Simulation summary

Ga2SeS, sheet, +2% biaxial strain in its plane by DFT-r2SCAN (remark: doubtful) -> ionization potential (IP) 6.3 eV
Hf6S10TeSe, two-dimensional (2D) nanosheet by DFT-HSE06 -> ionization potential (IP) 6.2 eV
antimony trisulfide, two-dimensional (2D) nanosheet, isotropic in-plane strain of -0.5% by PBEsol+D3 -> ionization potential (IP) 5.9 eV
tin monoxide, two-dimensional (2D) nanosheet by MS2 -> ionization potential (IP) 5.8 eV
BiSbTe3, two-dimensional (2D) nanosheet, isotropic in-plane strain of +0.8% by DFT-PBEsol -> ionization potential (IP) 5.2 eV
indium monosulfide, two-dimensional (2D) nanosheet, lattice fixed to that of InSe by DFT-r2SCAN -> ionization potential (IP) 6.4 eV
GaGe2SbS5, two-dimensional (2D) nanosheet by DFT-PBE (remark: doubtful) -> ionization potential (IP) 5.2 eV
AlBSb2, two-dimensional (2D) nanosheet by PBE0@PBE -> ionization potential (IP) 5.4 eV
ScSb3Se2Te4, two-dimensional (2D) nanosheet, uniaxially strained in-plane by +2.4%, normal to a shortest lattice vector by DFT-PBEsol (remark: doubtful) -> ionization potential (IP) 5.0 eV
NaSbSeTe, two-dimensional (2D) nanosheet by r2SCAN+D3(BJ) -> ionization potential (IP) 4.7 eV
BiSnSbTe4, two-dimensional (2D) nanosheet by DFT-PBE -> ionization potential (IP) 5.1 eV
PtSnSe4, two-dimensional (2D) nanosheet, isotropic in-plane strain of -1.2% by DFT-PBEsol -> ionization potential (IP) 5.4 eV
PtSnS4, two-dimensional (2D) nanosheet, isotropic in-plane strain of +2% by DFT-PBE -> ionization potential (IP) 6.2 eV
BiSbSe3, sheet, +0.75% biaxial strain in its plane by DFT (LDA) -> ionization potential (IP) 5.9 eV
scandium(III) telluride, two-dimensional (2D) nanosheet by DFT-r2SCAN -> ionization potential (IP) 5.7 eV
Sn3PbO4, sheet, +0.8% uniaxial strain in its plane, at right angles to a shortest lattice vector by rSCAN (remark: doubtful) -> ionization potential (IP) 5.8 eV
TiHfS4, two-dimensional (2D) nanosheet, lattice fixed to that of HfTiSe4 by DFT-r2SCAN -> ionization potential (IP) 6.7 eV
SnSSe, two-dimensional (2D) nanosheet by DFT-r2SCAN (remark: doubtful) -> ionization potential (IP) 6.7 eV
CdPbBr4, two-dimensional (2D) nanosheet, isotropic in-plane strain of -0.5% by DFT-HSE06 -> ionization potential (IP) 7.3 eV
BiSnSbSe4, two-dimensional (2D) nanosheet by DFT-PBEsol (remark: doubtful) -> ionization potential (IP) 5.5 eV
Sn3BaO4, two-dimensional (2D) nanosheet, lattice fixed to that of PbSn3O4 by PBE+D3 (remark: doubtful) -> ionization potential (IP) 5.0 eV
Al2SeS, two-dimensional (2D) nanosheet by PBE+D4 -> ionization potential (IP) 6.0 eV
W2S3Se, two-dimensional (2D) nanosheet, uniaxially strained in-plane by +1%, normal to a shortest lattice vector by DFT-r2SCAN (remark: doubtful) -> ionization potential (IP) 5.5 eV
SnBi2Te4, sheet by DFT (LDA) -> ionization potential (IP) 5.2 eV